Computed values

AgCd3Hf3F20 [P63/m] was studied in r²SCAN, where its magnitude of CQ(Hf) equals 675 MHz and its highest nuclear quadrupole resonance frequency of hafnium equals 142 MHz.
Au2ZrGe [P4/mmm] was studied in r²SCAN, where its magnitude of CQ(Ge) equals 113 MHz and its highest nuclear quadrupole resonance frequency of germanium equals 18.9 MHz.
K2LiGaAs2 [Cmce] was studied in r²SCAN, where its magnitude of CQ(Ga) equals 2.55 MHz and its highest nuclear quadrupole resonance frequency of gallium equals 1.46 MHz.
Within r²SCAN, SmTiO3Cl [C2/m] is found to have a magnitude of CQ(Cl) of 1.98 MHz and a highest nuclear quadrupole resonance frequency of chlorine of 1.14 MHz.